Cs₃Ag₂PuBr₉ (No. 164) was studied in r2SCAN+U, where its Ag–Br nearest-neighbor distance equals 2.71 angstrom, its Pu–Br nearest-neighbor distance equals 2.82 angstrom and its Cs–Br nearest-neighbor distance equals 3.80 angstrom. Rh4ZnGa3 (R-3m) was studied in DFT-r2SCAN, where its volume equals 13.4 Å³/atom. Within DFT-r2SCAN, La5Ga2 (C2/c) is found to have a La–Ga nearest-neighbor distance of 3.11 angstrom. Tb₅Sb₃ (No. 193) was studied in r2SCAN+rVV10, where its shear modulus G equals 42.6 GPa, its Young's modulus of elasticity equals 107 GPa, its Poisson's ratio ν equals 0.26, its ρ equals 8.82 g cm⁻³, its hydrostatic bulk modulus equals 73.7 GPa and its A^U equals 0.09. Within r2SCAN+rVV10 shifted to the HSE06 gap, SrCaTe₂ (No. 194) is found to have a RI at 589 nm (polarization ⊥ c) of 2.53 and a n_c(589 nm) of 2.66. Within GW (G₀W₀@r2SCAN), BaCu₂F₈ (No. 5) is found to have a calculated energy band gap of 2.92 eV. Within DFT-r2SCAN, ZrFe₂CP (No. 63) is found to have an electric field gradient V_zz at C of -1.64 ×10²¹ V/m², a (V_xx − V_yy)/V_zz at the C site of 0.62, an electric field gradient V_zz at P of 2.22 ×10²¹ V/m² and a (V_xx − V_yy)/V_zz at the P site of 0.09. YSc₂ZrS₄ (No. 10) was studied in DFT-r2SCAN, where its volume-normalized absorption cross section of a small nanosphere in water (400–700 nm) equals 63 μm²/μm³ and its volume-normalized absorption cross section of a small nanosphere in water (700–1350 nm) equals 2.5 μm²/μm³. Rb₃Sm₂ErTe₆ (No. 12) was studied in r2SCAN+rVV10, where its Er–Te nearest-neighbor distance equals 3.08 angstrom, its Sm–Te nearest-neighbor distance equals 3.14 angstrom and its Rb–Te nearest-neighbor distance equals 3.60 angstrom. Within DFT-r2SCAN, ZrTiNb (No. 12) is found to have a N(E_F) of 1.13 per eV per atom. Within DFT-r2SCAN, Ca₆Si₂O (No. 14) is found to have a calculated min. direct gap of 0.81 eV. Cs₂Ag₂PaTe₄ (No. 21) was studied in r2SCAN+rVV10 shifted to the HSE06 gap, where its real part of the refractive index for E ∥ a at 589 nm equals 2.49, its n_b(589 nm) equals 2.38 and its n_c(589 nm) equals 2.49. Na₂Ge₃P₃ (No. 12) was studied in r2SCAN shifted to the HSE06 gap, where its n at 589 nm along the indicatrix axis 40° from the crystallographic c axis equals 3.23, its 589 nm refractive index along an indicatrix axis inclined at 43° to a equals 3.41 and its n_b(589 nm) equals 3.45. Within r2SCAN+rVV10, HoBr₂Cl (No. 12) is found to have a density of states effective mass of holes of 2.1 m₀, an effective density of states at the valence band edge at 300 K of 7.8e+19 cm^-3 and an energy separation ΔE to the next valence band of 0.18 eV. Within DFT-HSE06, Cs₂Pd₄U₆S₁₇ (No. 128) is found to have a calculated energy band gap of 1.70 eV. Cs₃Y₂USe₆ (No. 12) was studied in r2SCAN+rVV10, where its hole mass along the b-axis equals 12 m₀ and its m*_h,a equals 24 m₀. Within r2SCAN + SOC, Rb₃KAg₂H₆ (No. 164) is found to have a valence-band spin splitting of 0.00 meV, a valence-band spin-splitting coefficient α of 0.00 eV Å, a conduction-band spin splitting Δ_c of 0.00 meV and a conduction band spin splitting parameter α_c of 0.00 eV Å. Within r2SCAN+rVV10 shifted to the HSE06 gap, CuMgInTe₃ (No. 8) is found to have a calculated absorption threshold measured from the band-gap energy of 0.12 eV, an E_onset (direct absorption, α = 10/μm) of 2.17 eV, a linear absorption coefficient (direct transitions, 589 nm) of 9.3 per μm and an ideal PCE at 0.5 μm absorber thickness (direct transitions only) of 28.9 %. Within DFT-r2SCAN, Y₃CuGa₃Ge₂ (No. 189) is found to have an average partial charge on yttrium by Bader partitioning of 1.59 e, an average partial charge on copper by Bader partitioning of -0.67 e, an average partial charge on gallium by Bader partitioning of -0.36 e and an average partial charge on germanium by Bader partitioning of -1.51 e. CsCe₂CuS₄ (No. 63) was studied in r2SCAN+rVV10, where its average partial charge on cesium by Bader partitioning equals 0.79 e, its average partial charge on cerium by Bader partitioning equals 1.85 e, its average partial charge on copper by Bader partitioning equals 0.47 e and its average partial charge on sulfur by Bader partitioning equals -1.24 e. Within DFT-r2SCAN, NaTiSn(PO₄)₃ (No. 161) is found to have a P–O nearest-neighbor distance of 1.52 angstrom, a Ti–O nearest-neighbor distance of 1.93 angstrom, a Sn–O nearest-neighbor distance of 1.99 angstrom and a Na–O nearest-neighbor distance of 2.43 angstrom. C₁₂H₁₆Cl₂N₄Ni (No. 14) was studied in r2SCAN+rVV10, where its electron effective mass in a direction tilted 9 degrees from the c axis equals 13 m₀, its electron effective mass along b equals 29 m₀ and its conduction-band effective mass 9° off the bc-plane normal equals 41 m₀. Mg₂CdZnO₄ (No. 121) was studied in GW (G₀W₀@r2SCAN), where its calculated min. direct gap equals 3.64 eV, its quasi-particle pole strength at the valence band top equals 0.76, its quasiparticle renormalization factor Z at the CBM equals 0.82, its calculated E_g^SOC equals 3.63 eV and its calculated smallest direct gap including spin–orbit coupling (SOC) equals 3.63 eV. Within r2SCAN+U, AgCr3O8 (C2/m) is found to have a C46 of 8.7 GPa. Within DFT-r2SCAN, Sr₂In (No. 63) is found to have a total magnetic moment per atom of 0.07 μ_B/atom. Within r2SCAN+U+rVV10, MgNi(OH)₂Cl₂ (No. 156) is found to have a volume of 12.3 Å³/atom. CaAgTaS₄ (No. 63) was studied in r2SCAN+rVV10, where its electric field gradient V_zz at Ta equals 5.56 ×10²¹ V/m², its (V_xx − V_yy)/V_zz at the Ta site equals 0.41, its Ta quadrupolar coupling constant C_Q (absolute value) equals 426 MHz and its highest zero-field quadrupole resonance frequency of the Ta nuclei equals 89.7 MHz. Within DFT-r2SCAN, Sr₂YAu₂ (No. 127) is found to have a plasma frequency ω_p of 2.60 eV, an rms electron group velocity at E_F of 3.39 ×10⁵ m/s, a ρ·λ of 26.1 ×10⁻¹⁶ Ω m², an ω_p,min of 2.48 eV, a ħω_p (max) of 2.66 eV and a ρ_0λ along the best axis of 24.7 ×10⁻¹⁶ Ω m². BaCaGa₄ (No. 71) was studied in DFT-r2SCAN, where its imaginary part of the interband dielectric function at 0.5 eV equals 28, its imaginary part of the interband dielectric function at 0.75 eV equals 21, its imaginary part of the interband dielectric function at 1 eV equals 19, its imaginary part of the interband dielectric function at 1.25 eV equals 19, its imaginary part of the interband dielectric function at 1.5 eV equals 20 and its imaginary part of the interband dielectric function at 2 eV equals 9.8. Within DFT-r2SCAN, Na₄Y₃NpS₈ (No. 166) is found to have an electron DOS effective mass of 0.82 m₀, a N_C (300 K) of 1.9e+19 cm^-3, a splitting between the lowest CB and the next like-spin CB of 0.00 eV, a separation between E_c↑ and E_c↓ of 0.14 eV, a m_h of 2.1 m₀ and a density of states effective mass of holes of 4.0 m₀. Within DFT-r2SCAN, CaAu₈In₂ (No. 12) is found to have a bulk resistivity times mean free path along the axis where the product is largest of 19.5 ×10⁻¹⁶ Ω m². Within DFT-r2SCAN, MgIr3Si7 (R-3c) is found to have a L* of 71, an a* coordinate in CIELAB color space of 0.00, a CIE 1976 b* coordinate of -1 and a CIELAB chroma C* of 1.